Simulation summary

[HSE06 (partly with r2SCAN force constants) + T-matrix and Boltzmann transport] aluminum nitride AlN, substitutional Pd impurity at the Al site, -3 charge state, excluding phonon scattering by free carriers, isotropic average (remark: the same calculation in r2SCAN missed its lab check on dopants that give free carriers; the defect's scattering is probably a little low; from a small supercell, whose images affect the defect strongly; rough, as an atom is too loosely held to be harmonic): threshold defect concentration (lowering the lattice thermal conductivity at 300 K by 10%) = 2.5e+18 cm⁻³, threshold defect concentration (lowering the lattice thermal conductivity at 300 K by 50%) = 3.4e+19 cm⁻³
[r2SCAN + T-matrix and Boltzmann transport] zinc-blende AlP [F-43m], Ta on Al's site, charge +2, no free-carrier scattering (remark: this method missed its lab check on dopants that give free carriers; the defect's scattering is probably a little low): threshold defect concentration (lowering the lattice thermal conductivity at 300 K by 10%) = 1.4e+18 cm⁻³, threshold defect concentration (lowering the lattice thermal conductivity at 300 K by 50%) = 3.3e+19 cm⁻³